Calculated properties

PBEsol predicts that rock-salt CTa (+3% uniaxial strain along [001], other dimensions held) has a density of electronic states g(E) within roughly 0.2 eV on either side of the Fermi level of 0.325 states/eV per atom, an average Fermi velocity of 9.339 10⁵ m/s and a uniaxial normal stress (compression negative) of 20.72 GPa. PET-MAD-S 1.6 (machine-learned potential) predicts that Au3KS2 in C2/m (+1.5% uniaxial strain along [001]) has an energy relative to the unstrained structure of 0.250 meV atom⁻¹ and a uniaxial normal stress (compression negative) of 0.179 GPa. PBEsol predicts that BCoFe in Ima2 (+1.5% biaxial strain in the (001) plane) has a longest B bond length in the first coordination shell of 2.156 Å and an out-of-plane strain normal to (001) of -1.213 %. PBEsol predicts that CoPtSSe in P-6m2 (remark: not the ground state; doubtful: it includes the strain energy of another functional's geometry) has a ΔE_f of -0.07 eV atom⁻¹. SevenNet-l3i5+D3(BJ) (machine-learned potential) predicts that GeO8Zr3 in I-42m (-1% uniaxial strain along [100]) has an energy relative to the unstrained structure of 0.771 meV atom⁻¹ and a uniaxial normal stress (compression negative) of -2.130 GPa. optB88-vdW predicts that CaF2-type NiSi2 has a density of electronic states g(E) within roughly 0.2 eV on either side of the Fermi level of 0.304 states/eV per atom and an average Fermi velocity of 7.169 10⁵ m/s. r²SCAN predicts that In2Mg2O5 in P63/mmc (-2% biaxial strain in the (11-20) plane) has a lattice constant a of 3.416 Å, a c of 22.20 Å, a density of 5.197 g/cc, an average nearest-neighbor distance of 1.999 Å, a shortest bond length from In to its first coordination sphere of 1.991 Å and a longest In bond length in the first coordination shell of 2.256 Å. PET-OMat-S (machine-learned potential) predicts that AgAl6Co3Ni2 in P-3m1 has an elastic stiffness c44 of 52.26 GPa, a Poisson's ratio from the Hill-averaged bulk and shear moduli of 0.331, a longitudinal sound speed in the polycrystalline material of 5.961 km/s, a transverse elastic wave velocity in the polycrystal of 2.998 km/s and a Debye temperature from elastic constants of 430.4 K.